Calculated properties

HSE12s gives K2LiOCl (P4/mmm) a computed smallest direct gap of 4.122 eV. PET-OMat-S (machine-learned potential) gives SnAu2InSb2 (P-4m2) a lowest optical phonon at the zone centre (negative if imaginary) of 33.07 cm⁻¹. GGA-PBEsol predicts that HfPdCu4 (F-43m) has a Drude plasma energy (mean over directions) of 2.949 eV, a resistivity times mean free path, ρλ (mean over directions) of 24.50 10⁻¹⁶ Ω m², a Poisson's ratio (Hill average) of 0.328, a longitudinal speed of sound in a polycrystal of 4.899 km/s, a transverse speed of sound in a polycrystal of 2.478 km/s and an elastic Debye temperature of 350.8 K. r2SCAN+D3(BJ) predicts that ordered InSe0.75S0.25 (R3m) (P = 1.5 GPa) has a change in volume of -4.664 %. PET-OMAD-S (machine-learned potential) predicts that CdZn4Te5 (Imm2) has a volume of 29.2 Å³/atom. optB88-vdW predicts that MgTiIrZn (F-43m) has a volume of 15.3 Å³/atom. PET-MAD-S 1.6 (machine-learned potential) gives ZnCdHg2S4 (I-4) a shear modulus (Hill average) of 17.21 GPa, a Young's modulus (Hill average) of 47.15 GPa, a highest zone-centre vibration of the computed cell of 298.5 cm⁻¹, an energy of mixing from CdHgS2 and ZnHgS2 in the I-42d structure of 0.530 meV/atom, a Poisson's ratio (Hill average) of 0.370 and a longitudinal speed of sound in a polycrystal of 3.704 km/s. RPA@r2SCAN predicts that TiVC2 (P4/mmm) has an energy of mixing from TiC and VC in the Fm-3m structure of 2.818 meV/atom. r²SCAN predicts that Sn2Pb3Si3 (Amm2) has a density of 6.289 g/cm³, a mean distance to the nearest neighbour of 2.622 Å, a lattice constant a of 4.449 Å, a lattice constant b of 8.792 Å, a lattice constant c of 12.74 Å and a mean distance from Sn to its 4 nearest neighbours of 2.817 Å. DFT-LDA gives Cd2Si2P3Bi (C2) a formation energy of -0.04 eV/atom. GGA-PBEsol predicts that ordered Ti0.5Hf0.5Zn2 (F-43m) (at the lattice parameters of TiNbZn4) has a density of states within about 0.2 eV of the Fermi level of 0.718 states/eV per atom, a spin polarisation near the Fermi level of -32.28 % and a largest spin moment on one atom of 1.037 μB. HSE predicts that γ-germanium nitride (Fd-3m) (uniaxial strain ε = -1% along [001]) has a lowest optical phonon at the zone centre (negative if imaginary) of 152.9 cm⁻¹. r²SCAN predicts that Ti4Fe (I4/m) has a lattice constant a of 7.148 Å, a lattice constant c of 3.000 Å, a density of 5.359 g/cm³, a mean distance to the nearest neighbour of 2.551 Å, a shortest distance from Ti to its first shell of neighbours of 2.551 Å and a longest distance from Ti to its first shell of neighbours of 3.000 Å. GGA-PBEsol predicts that FrAu3S2 (C2/m) has a lattice constant a of 10.70 Å, a lattice constant b of 6.184 Å, a lattice constant c of 5.320 Å, a density of 8.285 g/cm³, a mean distance to the nearest neighbour of 2.558 Å and a mean distance from S to its 3 nearest neighbours of 2.318 Å. GGA-PBEsol gives ordered GaAs0.8Sb0.2 (R3m) a lowest optical phonon at the zone centre (negative if imaginary) of 37.35 cm⁻¹. r²SCAN predicts that SrPbFeBiO6 (F-43m) (remark: not the ground state; doubtful: the run may have ended in a false, metastable or unconverged electronic or spin state) has a density of states within about 0.2 eV of the Fermi level of 0.113 states/eV per atom, a spin polarisation near the Fermi level of 44.04 % and a largest spin moment on one atom of 2.830 μB. GGA-PBEsol gives KGaSbH (R3m) a volume of 25.0 Å³/atom. MACE-MPA-0 (machine-learned potential) gives LaPdGe2Si (I4mm) ((100) biaxial strain, ε_∥ = +2%, ε_⊥ = 0) (remark: without LO-TO splitting) a highest zone-center phonon frequency of 282 cm-1. SOGGA gives Ga2AlSb3 (Cm) a formation energy of -0.06 eV/atom. optB88-vdW predicts that Y2ScAl6 (P6/mmm) has a volume of 20.3 Å³/atom. GGA-PBEsol predicts that MnFe2Al3 (P4/mmm) (P = 4 GPa) has a net magnetic moment of 0.52 μB/atom. GGA-PBEsol predicts that RbCd2BO3Cl2 (R32) has a formation energy of -1.70 eV/atom. rVV10 gives Mg2NbRh4In (P4/mmm) a formation energy of -0.55 eV/atom. r²SCAN predicts that TaV2MoO6 (R3) (P = 5 GPa) (remark: doubtful) has a change in volume of -2.512 %. r²SCAN predicts that Na2InSbIBr5 (P1) has a lowest optical phonon at the zone centre (negative if imaginary) of 29.01 cm⁻¹, a mean electronic relative permittivity of 4.532 and a long-wavelength refractive index (mean over directions) of 2.129. GFN1-xTB (tight binding) gives SnGeSi6 (Pm) (+0.75% shear strain between [100] and [001]) (remark: without LO-TO splitting) a highest zone-center phonon frequency of 469 cm-1. r²SCAN predicts that Si5C3 (Amm2) (at 4 GPa) has a computed band gap of 0.00 eV. HSEsol predicts that MnSeF (P3m1) (+1.5% shear strain between [11-20] and [1-100]) has a net magnetic moment of 1.33 μB/atom. r²SCAN predicts that Ag2CdGeS4 (I-4) (biaxial ε_∥ = +2.25%, (001) plane) has a volume of 23.3 Å³/atom. r²SCAN predicts that La2NiCuGe2 (P-6m2) has a lattice constant a of 4.198 Å, a lattice constant c of 8.529 Å, a density of 6.955 g/cm³ and a mean distance to the nearest neighbour of 2.677 Å. HSE gives Sb2Al2N3P (P3m1) a volume of 15.3 Å³/atom. TPSS predicts that LiAg2SO4F (P-42m) has a volume of 13.1 Å³/atom.